In4Sn5 (space group I4/mmm, tetragonal), Ga at the Sn position (Ga_Sn) (next to 8 In and 4 Sn), site fraction 1/15 / vdW-DF2 (remark: doubtful) / density of electronic states g(E) within roughly 0.4 eV on either side of the Fermi level: 0.467 states/eV per atom
Hf2TaMoSi2 (space group Pmc21, orthorhombic) / HSEsol / density of electronic states g(E) within roughly 0.4 eV on either side of the Fermi level: 0.210 states/eV per atom
Ga4NP2Sb (space group P3m1, trigonal), neutral antisite Sb on the N sublattice (Sb_N), 32-site supercell / GGA-PBEsol / density of electronic states g(E) within roughly 0.4 eV on either side of the Fermi level: 0.131 states/eV per atom
Ga6N5As (space group Cm, monoclinic), neutral O in an interstitial position (O_i), 24-site supercell / r²SCAN / density of electronic states g(E) within roughly 0.4 eV on either side of the Fermi level: 0.026 states/eV per atom
Zr5Se8 (space group R-3m, rhombohedral) / MVS / density of electronic states g(E) within roughly 0.4 eV on either side of the Fermi level: 0.417 states/eV per atom
YSc3Cu4 (space group P4/mmm, tetragonal), neutral antisite Y on the Sc sublattice (Y_Sc) (site 1 of 3), 32-site supercell / r2SCAN+SOC / density of electronic states g(E) within roughly 0.4 eV on either side of the Fermi level: 0.673 states/eV per atom
HfZrN2 (space group P-6m2), neutral Zr vacancy, 48-atom cell / HISS / density of electronic states g(E) within roughly 0.4 eV on either side of the Fermi level: 0.197 states/eV per atom
TiV2Sn (space group P42/mmc, tetragonal) / HSE / density of electronic states g(E) within roughly 0.4 eV on either side of the Fermi level: 0.989 states/eV per atom
Sc4CNSe2 (space group P2/m) / r2SCAN+SOC / density of electronic states g(E) within roughly 0.4 eV on either side of the Fermi level: 0.280 states/eV per atom
CoAu2Cu3Sn6 (space group P3m1, trigonal), Ni at the Cu position (Ni_Cu) (next to 1 Co, 1 Cu and 6 Sn), site fraction 1/9 / r2SCAN+rVV10 / density of electronic states g(E) within roughly 0.4 eV on either side of the Fermi level: 0.415 states/eV per atom
Ta2ReS5Se (space group Cm, monoclinic) / r2SCAN+D3(BJ) / density of electronic states g(E) within roughly 0.4 eV on either side of the Fermi level: 0.384 states/eV per atom
Ga3Al3NAs5 (space group Pm, monoclinic), neutral vacant As site (Vac_As) (site 4 of 5), 24-site supercell / GGA-PBEsol / density of electronic states g(E) within roughly 0.4 eV on either side of the Fermi level: 0.126 states/eV per atom
HfNbZr2Ti4As4 (space group Amm2, orthorhombic) / OFR2 / density of electronic states g(E) within roughly 0.4 eV on either side of the Fermi level: 0.607 states/eV per atom / energy of mixing ΔE_mix (reference states: HfZrTi2As2 and NbZrTi2As2, both in space group Cmcm): -2.628 meV per atom
famatinite Cu3SbS4 (space group I-42m, tetragonal), vanadium at the Sb position, site fraction 1/4 / BEEF-vdW (remark: doubtful: the average over energy may be far from the value at the Fermi level itself, and can even change the other way) / density of electronic states g(E) within roughly 0.4 eV on either side of the Fermi level: 0.335 states/eV per atom
PdAu2Zn2 (space group R-3m, rhombohedral) / r²SCAN / density of electronic states g(E) within roughly 0.4 eV on either side of the Fermi level: 0.232 states/eV per atom
Ni3Ga7 (space group Im-3m), neutral Ni vacancy, 40-atom cell / GGA-PBEsol / density of electronic states g(E) within roughly 0.4 eV on either side of the Fermi level: 0.250 states/eV per atom